First-principles data

- Al(CH3)2Cl adsorbed on (110)-oriented, Al/Co-terminated CoAl after prior adsorption of 6.6 Cl atoms per nm², 0.91 nm² cell: optB88-vdW//rev-vdW-DF2 (remark: the same calculation in rev-vdW-DF2 missed its lab check on clean surfaces; an adsorbed state may be short-lived) adsorption energy (negative if bound) -0.32 eV
- wurtzite gallium nitride (space group P6_3mc, #186), complex formed by Si incorporated on the Ga sublattice and a vacant Ga site, charge 0, C1 symmetry, local vibrational mode: the 6th highest of 7, in a phonon gap: r²SCAN (remark: the ground state's spin is unsure) share of the mode's kinetic energy (on the defect's Si) 0.44, share of the mode's kinetic energy (on an N 1.80 Å from the defect's Si, the highest in share of 3 such) 0.10, share of the mode's kinetic energy (on an N 1.80 Å from the defect's Si, the 2nd highest in share of 3 such) 0.09, share of the mode's kinetic energy (on an N 1.80 Å from the defect's Si, the 3rd highest in share of 3 such) 0.06, share of the mode's kinetic energy (on an N 1.70 Å from the defect's Si) 0.05, share of the mode's kinetic energy (on a nearby Ga) 0.03